{"formula": "Hf2Mo2C3Si", "sg": "P3m1", "case": "P substituting for C (site 1 of 6), 16.7% P", "xc": "r2SCAN meta-GGA", "electronic density of states near the Fermi level (within about 0.4 eV) [states/eV per atom]": 0.421}
{"formula": "W", "sg": "Pm-3n, No. 223", "case": "iridium substitutional (12-fold site), 1/32 substitution", "xc": "r2SCAN meta-GGA", "electronic density of states near the Fermi level (within about 0.4 eV) [states/eV per atom]": 0.460}
{"formula": "Pd3S8", "sg": "R-3", "case": "neutral H interstitial, 33-atom cell", "xc": "DFT (PBEsol)", "electronic density of states near the Fermi level (within about 0.4 eV) [states/eV per atom]": 0.487}
{"formula": "CuIn4MnSe8", "sg": "R3m, No. 160", "case": "neutral indium vacancy (6-fold site), periodic cell with 28 atoms", "xc": "DFT-LDA", "electronic density of states near the Fermi level (within about 0.4 eV) [states/eV per atom]": 0.430, "spin polarisation of the electronic states near the Fermi level [%]": 16.78, "net spin magnetic moment per cell [μB]": 5.586, "largest single-site spin moment (m_max) [μB]": 3.190}
{"formula": "Ba4AgIn", "sg": "P4/mmm, No. 123", "case": "lead at the silver position, 1/4 substitution", "xc": "r2SCAN meta-GGA", "electronic density of states near the Fermi level (within about 0.4 eV) [states/eV per atom]": 0.886}
{"formula": "ZrTi3Ge3Si5", "sg": "P2", "xc": "HSE06 hybrid DFT", "electronic density of states near the Fermi level (within about 0.4 eV) [states/eV per atom]": 0.288}
{"formula": "wurtzite-stannite Cu2MnGeSe4", "case": "neutral germanium vacancy, periodic cell with 32 atoms", "xc": "DFT (PBEsol)", "electronic density of states near the Fermi level (within about 0.4 eV) [states/eV per atom]": 0.383, "spin polarisation of the electronic states near the Fermi level [%]": 61.15, "net spin magnetic moment per cell [μB]": 16, "largest single-site spin moment (m_max) [μB]": 3.823}
{"formula": "AgRh5Se8", "sg": "F-43m, No. 216", "xc": "HSE06 hybrid DFT", "electronic density of states near the Fermi level (within about 0.4 eV) [states/eV per atom]": 0.418}